Task: estimate the r2SCAN meta-GGA result for AgCu3O4 (Pmmm, orthorhombic).
Answer: incompressibility 137 GPa

Q: What does r2SCAN meta-GGA give for CrW2N3(116) (Cmcm, orthorhombic)?
A: The surface energy γ is 2.2 J/m2.

Task: estimate the r2SCAN+rVV10 result for Ca3Pb3Bi6Te16 (R-3m, rhombohedral).
Answer: shear modulus of elasticity 9 GPa and Young's modulus (Y) 25 GPa

Q: What does r2SCAN+rVV10 give for BiMgSbO6 (P321, trigonal)?
A: The shear modulus of elasticity is 83 GPa and the Young's modulus (Y) is 212 GPa.

Q: What does r2SCAN meta-GGA give for Lu2Co2O7 (Fd-3m, cubic)?
A: The formation energy per atom is -2.4 eV atom⁻¹.

Task: estimate the r2SCAN meta-GGA result for In6WO12(0001) (R-3, rhombohedral).
Answer: ionization potential (IP) 7.1 eV

Task: estimate the r2SCAN meta-GGA result for Ni20GaGe2B6 (Fm-3m, cubic).
Answer: decomposition energy ΔE_d (compound minus competing phases) 2 meV/atom and density of states at the Fermi energy 0.54 per eV per atom

Q: What does r2SCAN+rVV10 give for GdIn17Ga18As36 (P-4m2, tetragonal) (remark: the magnetic order is undecided)?
A: The largest atom-resolved magnetic moment is 7.02 Bohr magnetons, the magnetic polarization J is 0.04 T and the energy by which FM order is favored over the best competing order is 0.0 meV per magnetic atom.

Q: What does r2SCAN0 give for Li2BaSiS4 (I-42m, tetragonal)?
A: The computed E_gap is 4.7 eV.

Task: estimate the r2SCAN meta-GGA result for Ca3Y2Ge5(010) (Cmcm, orthorhombic) (another cut).
Answer: surface energy γ 0.5 J/m2

Task: estimate the r2SCAN meta-GGA result for Y7Ir6 (R-3m, rhombohedral) (no spin).
Answer: incompressibility 95 GPa

Q: What does r2SCAN meta-GGA give for ThHf2N4 (Pnma, orthorhombic)?
A: The theoretical density is 11.59 g/cm³, the decomposition energy ΔE_d (compound minus competing phases) is 31 meV/atom and the cohesive energy per atom is 7.30 eV atom⁻¹.